Computed values

AlSb (space group Cm), (010) surface, film thickness 6.4 Å by DFT (r2SCAN) (remark: doubtful: it includes the strain energy of another functional's geometry) => surface energy 0.31 J/m²
InAuCo (space group P3m1), (112̄0) surface, film thickness 4.4 Å by DFT (r2SCAN) (remark: doubtful: it includes the strain energy of another functional's geometry) => surface energy 0.57 J/m²
Cu₂SrAs₂ (space group P4/nmm), (100) surface, film thickness 8.5 Å by SevenNet-l3i5 (machine-learned potential) => surface energy 0.55 J/m²
scheelite-type LuPO₄, (001) surface, film thickness 8.2 Å by WC (remark: doubtful: it includes the strain energy of another functional's geometry) => surface energy 0.93 J/m²
TlScGeBr₆ (space group P312), (112̄0) surface, film thickness 3.5 Å by SevenNet-l3i5 (machine-learned potential) => surface energy 0.11 J/m²
ordered Cd₀.₇₅Zn₀.₂₅S₀.₇₅Se₀.₂₅ (space group Cm), (010) surface, film thickness 8.1 Å by hybrid DFT (HSE06) => surface energy 0.31 J/m²
ordered Mg₀.₈Zn₀.₂In (space group P4/mmm), (110) surface, film thickness 6.7 Å by BEEF-vdW (remark: doubtful: it includes the strain energy of another functional's geometry) => surface energy 0.55 J/m²
Cu (space group R-3m), (10-11) surface, 10.8 Å film by WC (remark: doubtful: it includes the strain energy of another functional's geometry) => surface energy 1.67 J/m² [expt.: Cu (phase not stated): mean surface energy 1.72 J/m² (at the melting point)]
Cr5Al (space group Cmmm), (100) surface, 8.2 Å film by optB86b-vdW (remark: doubtful: it includes the strain energy of another functional's geometry) => surface energy 2.99 J/m²
Sr₄Sb₂N (space group I4/mmm), (100) surface, film thickness 12.6 Å by PET-OMat-S (machine-learned potential) => surface energy 0.57 J/m²
Al₆RhIr₅ (space group Cmmm), (010) surface, film thickness 19.0 Å by MS0 (remark: doubtful: it includes the strain energy of another functional's geometry) => surface energy 2.17 J/m²
SnPtRuSc (space group I4̄m2), (100) surface, film thickness 4.3 Å by vdW-DF3-opt1 (remark: doubtful: it includes the strain energy of another functional's geometry) => surface energy 1.62 J/m²
CoVSi (space group P6₃mc), (112̄0) surface, film thickness 5.8 Å by optB88-vdW (remark: doubtful: it includes the strain energy of another functional's geometry) => surface energy 2.75 J/m²
W₅V₄Nb (space group P4/mmm), (110) surface, film thickness 8.7 Å by r2SCAN+SOC (remark: doubtful: it includes the strain energy of another functional's geometry) => surface energy 3.02 J/m²
OsMgO₄ (space group Cmmm), (010) surface, film thickness 9.7 Å by DFT-PBEsol => surface energy 0.72 J/m²
InLiK₂As₂ (space group Cmce), (110) surface, film thickness 4.9 Å by DFT-PBEsol => surface energy 0.51 J/m²